InMe3 adsorbed on bare Si(111), with adatoms and rest atoms (2×2), 0.65 intact molecules per nm²; RPBE-D3//r2SCAN+rVV10 (remark: the same calculation in r2SCAN+rVV10 missed its lab check; at best metastable, as a reacted form is lower in r2SCAN+rVV10); adsorption energy (negative if bound) -0.84 eV